When orthorhombic Cd4Se3S (#31) is calculated with r²SCAN's bands fitted to HSE06's (with spin-orbit coupling), the bandgap of the input band structure (HSE06 with SOC) is 1.63 eV.

We ran r²SCAN, from the Fermi surface on Sr2ZrNb4O9 (P4/mmm) and found that its ⟨ω_p⟩ is 2.17 eV.

When Sc2Ni2Cd3 (Cmmm) is calculated with r²SCAN, the ρ_calc is 7.07 g/cc, the energy relative to competing phases is 9 meV atom⁻¹, the crystal binding energy relative to isolated atoms is 3.28 eV atom⁻¹ and the Fermi-level density of states is 0.44 per eV per atom.

We ran r²SCAN on hexagonal NaC6 (#191) and found that its cell volume per atom is 10 A^3/atom.

When monoclinic Cu2ZnSiSe2S2 (#5) is calculated with r²SCAN, the rigidity modulus is 35 GPa and the Young's modulus E is 91 GPa.

We ran r²SCAN on the (001) surface of ZrSiSe (P4/nmm) and found that its work function Φ is 4.8 eV.

We ran r²SCAN+rVV10 on tetragonal RbAuTe2 (#127) and found that its magnetization M is 0.0 μB/atom.

We ran phonons alone in r²SCAN, at 300 K on orthorhombic Ti3VC4 (#65) and found that its electron MFP at 300 K from r²SCAN is 5.5 nm.

When the (1 1 0) surface plane of cubic Ta3Nb (#225) is calculated with r²SCAN+rVV10, the γ_surf is 2.8 J m-2.

When orthorhombic ScNiSn (#62) is calculated with r²SCAN, the intraband plasma energy at the r2SCAN level is 3.62 eV, the ρ(300 K) for 8 nm × 8 nm wire from r2SCAN is 37.5 μΩ-cm, the electrical resistivity due to phonon scattering at 77 K, calculated with Ziman's formula and the r2SCAN functional is 5.71 μΩ-cm, the Drude momentum relaxation time at T = 300 K calculated with r²SCAN is 11.7 fs, the r2SCAN phonon-limited TCR at 300 K is 0.355 % per K and the resistivity anisotropy ρ_max/ρ_min (r2SCAN) is 1.79.

We ran r²SCAN on the (101) surface of TiB (Pnma) and found that its γ_surf is 3.0 J m-2.

We ran r²SCAN+rVV10 on orthorhombic K6ZnBi5 (#59) and found that its rigidity modulus is 9 GPa and its Young's modulus E is 23 GPa.

We ran HSE06 on thortveitite (scandium disilicate) (#12) and found that its calculated bandgap is 6.4 eV.

We ran HSE06 on Zn2ZrO4 (C2/m) and found that its calculated E_g^dir is 4.70 eV and its calculated band-gap energy (incl. SOC) is 4.70 eV.

We ran r²SCANh on monoclinic Na2Sb4O7 (#15) and found that its magnetization M is 0.0 μB/atom.

When monoclinic SrNi4O8 (#12) is calculated with r²SCAN+U, the rigidity modulus is 49 GPa and the Young's modulus E is 124 GPa.

We ran r²SCAN on the (1 0 2) surface plane of monoclinic AcAgSe2 (#14) and found that its γ_surf is 0.5 J m-2.

We ran r²SCAN+rVV10 on Sc2Ni2In (P4/mbm) and found that its rigidity modulus is 48 GPa and its Young's modulus E is 125 GPa.

We ran r²SCAN on the (1 1 0) surface plane of cubic manganese metal (#229) and found that its γ_surf is 1.5 J m-2.

We ran r²SCAN on orthorhombic YNiRh2Si2 (#74) and found that its magnetization M is 0.0 μB/atom.

When triclinic Cu2InAlSe2S2 (#1) is calculated with r²SCAN, the ρ_calc is 4.78 g/cc, the energy relative to competing phases is 42 meV atom⁻¹ and the crystal binding energy relative to isolated atoms is 3.82 eV atom⁻¹.

We ran r²SCAN, from the optical spectrum on tetragonal HfTaN2 (#123) and found that its intraband plasma frequency is 9.95 eV.

We ran HSE06 on trigonal Na2Zr(OH)6 (#147) and found that its calculated E_g^dir is 6.91 eV and its calculated band-gap energy (incl. SOC) is 6.89 eV.

We ran r²SCAN on the (2 0 1) surface plane of orthorhombic Er4GeTe3 (#65) and found that its γ_surf is 0.6 J m-2.

When double perovskite Ca2ScNbO6 is calculated with HSE06, the calculated E_g^dir is 4.97 eV, the calculated band-gap energy (incl. SOC) is 4.95 eV, the ρ_calc is 4.29 g/cc and the energy relative to competing phases is -21 meV atom⁻¹.

We ran r²SCAN on PrGaC (Cmcm) and found that its formation enthalpy is -0.3 eV atom⁻¹.

We ran r²SCAN+rVV10 on the (30-32) surface of hexagonal Pd2Ge (P-62m) and found that its γ_surf is 1.6 J m-2.

We ran r²SCAN on tetragonal MgHgSi2As4 (#82) and found that its rigidity modulus is 34 GPa and its Young's modulus E is 86 GPa.

We ran r²SCAN on Ta2Pd (Fmmm) and found that its r.m.s. velocity on the Fermi surface is 5.42 10⁵ m/s, its intraband plasma frequency for a-axis polarisation is 6.93 eV, its b-axis plasma frequency is 4.92 eV and its Drude plasma frequency for E ∥ c is 5.31 eV.

When the (1 0 0) surface plane of monoclinic ZrNb5C4 (#12) is calculated with r²SCAN, the γ_surf is 2.1 J m-2.

We ran r²SCAN on orthorhombic La3Ni4Ge4 (#71) and found that its logarithmic average phonon frequency ω_log in r2SCAN is 10.8 meV, its London magnetic penetration depth of the defect-free crystal from r2SCAN is 80 nm, its r2SCAN superconducting coherence length in the clean limit is 111 nm, its Fermi-surface variation of the superconducting energy gap Δ calculated with r2SCAN is 76 % and its r2SCAN-calculated λ × mean-squared phonon energy is 121 meV².

When monoclinic MgCd2Te3 (#9) is calculated with HSE06, the calculated E_g^dir is 2.07 eV, the ρ_calc is 5.02 g/cc and the energy relative to competing phases is 3 meV atom⁻¹.